Computed values

| Crystal | Space group | measured | Method | Result |
|---|---|---|---|---|
| BaAuSb2 | P21/m | - | r²SCAN | density 7.59 g/cm³; energy above competing phases 115 meV/atom; cohesive energy 3.33 eV/atom; states at Fermi level 0.32 per eV per atom |
| Gd3UN4 | I4/mmm, #139 | - | r²SCAN | density 10.50 g/cm³; energy above competing phases 23 meV/atom; cohesive energy 6.31 eV/atom; states at Fermi level 0.41 per eV per atom |
| RbLuZnSe3 | Cmcm, #63 | - | r²SCAN | density 5.56 g/cm³; energy above competing phases -12 meV/atom; cohesive energy 3.96 eV/atom |
| SrCaLaI7 | C2/m | - | r2SCAN+rVV10 | density 2.85 g/cm³; energy above competing phases 93 meV/atom; cohesive energy 3.61 eV/atom |
| Gd2Mo2O7 | I4_1/a, #88 | - | r2SCAN+U | density 7.35 g/cm³; energy above competing phases -30 meV/atom |
| Ba2Cu2USe5 | C2/m | - | r2SCAN+rVV10 | density 6.66 g/cm³; cohesive energy 4.78 eV/atom |
| LiCN | Pnma, #62 | density = 1.0755 g/cm³ (orthorhombic) | r²SCAN | density 1.05 g/cm³; energy above competing phases 308 meV/atom; cohesive energy 4.99 eV/atom |
| KYTe2 | R-3m, #166 | - | r²SCAN | density 4.46 g/cm³; energy above competing phases -153 meV/atom; cohesive energy 4.05 eV/atom |